First-principles data

We ran DFT-LDA on CaF2-type CoSi2 (uniaxial [111] strain of +1%) (remark: without LO-TO splitting) and found that its top zone-centre optical mode is 352 cm^-1.
We ran GGA-PBE on orthorhombic MoGeSi (Cmcm) (-2% biaxial strain parallel to (010)) and found that its D(E) averaged from about 0.2 eV below to about 0.2 eV above E_F is 0.159 states/eV per atom, its strain energy per atom is 16.03 meV/atom and its mean in-plane normal stress in the tension-positive convention is -8.958 GPa.
We ran GGA-PBE on trigonal HfSi5C3Ge3 (P3m1) (remark: doubtful: it includes the strain energy of another functional's geometry) and found that its formation energy from the elements is 0.10 eV per atom.
When monoclinic In3Ga2AlP6 (Cm) (+0.75% biaxial strain parallel to (001)) is calculated with PET-OMAD-S (machine-learned potential), the volume per atom is 22.9 Å³ per atom.
When tetragonal ZnSnAs2 (I-42d) (in the ZnGeAs2 lattice) is calculated with WC, the polycrystalline shear modulus in the Voigt-Reuss-Hill approximation is 29.15 GPa, the Young's modulus (Voigt–Reuss–Hill average) is 79.73 GPa, the elastic stiffness coefficient c11 is 125.3 GPa, the elastic stiffness coefficient c12 is 88.69 GPa and the elastic stiffness coefficient c13 is 87.98 GPa. As measured, unstrained ZnSnAs2 (I-42d) has a Young's modulus of 98 GPa.
We ran r2SCAN meta-GGA on a 2D sheet of MoS2 (in-plane ε_xx = ε_yy = +2.4%) and found that its IP is 5.93 eV.
When rhombohedral ordered Mg0.125Zn0.875O (R3m) (-1.5% biaxial strain parallel to (10-10)) is calculated with PET-OMAD-S (machine-learned potential), the volume per atom is 11.7 Å³ per atom.
We ran GGA-PBEsol on a 2D sheet of ordered SnS1.25Se0.75 (in-plane ε_xx = ε_yy = +4.8%) (remark: doubtful) and found that its IP is 6.52 eV.
When monoclinic ordered AlSe0.5S0.5 (Cm) is calculated with HSE06@PBE, the calculated band gap is 1.98 eV.
We ran GGA-PBE on Ag2CoO2 (R-3m) and found that its highest spin magnetic moment among all atomic sites is 0.159 μ_B.
We ran PET-OMAD-S+D3(BJ) (machine-learned potential) on monoclinic ordered Sc0.6Ga0.4N (C2/m) and found that its volume per atom is 10.3 Å³ per atom.
When orthorhombic Pb2TiSnO6 (Pmm2) (+0.75% biaxial strain parallel to (001)) is calculated with HSE06 hybrid DFT, the calculated band gap is 3.40 eV.
When rhombohedral PbHg3S4 (R3m) is calculated with GGA-PBEsol, the formation energy from the elements is -0.19 eV per atom.
We ran r2SCAN meta-GGA on orthorhombic Mo2P3F3 (Cmmm) (at 3 GPa) and found that its volume per atom is 19.7 Å³ per atom.
We ran GGA-PBEsol on orthorhombic MgFeCr4O8 (Imm2) (uniaxial [100] strain of -0.75%) and found that its highest spin magnetic moment among all atomic sites is 3.528 μ_B.
When orthorhombic InGaAlP3 (Imm2) is calculated with GGA-PBE, the cell parameter a is 3.988 Å, the b-axis length is 3.994 Å, the c is 17.02 Å, the theoretical density is 3.730 g/cm^3 and the average nearest-neighbor distance is 2.422 Å.